Calculated properties

Q: What does HSE06 give for Ca(Al)-Sc(Al) in wurtzite aluminum nitride in P6₃mc (charge +1, spin 1, about Cs symmetry, nucleus: Al with 4 N at 1.86 to 1.90 Å, 1.9 Å from the atom with the most spin, mean of 2 alike)?
A: The quadrupole coupling constant CQ(²⁷Al) is 6.63 MHz, the η_EFG is 0.46, the integrated spin magnetization in the atom's Voronoi volume is -0.004 electrons, the Ns↑ − Ns↓ in the atom's PAW sphere is -0.003 electrons, the integrated p spin density inside the atomic PAW sphere is -0.006 electrons and the atomic d spin population ρd (PAW sphere) is 0.003 electrons.

Task: estimate the DD-PBE0 on HSE06 geometries result for C(O)-C(O) in α-aluminum oxide (charge -1, spin 1/2, about C1 symmetry, nucleus: Al with 3 O at 1.79 to 1.84 Å and 2 C at 1.93 to 1.95 Å, 1.95 Å from the atom with the most spin).
Answer: quadrupole coupling constant CQ(²⁷Al) -12.9 MHz and integrated spin magnetization in the atom's Voronoi volume 0.095 electrons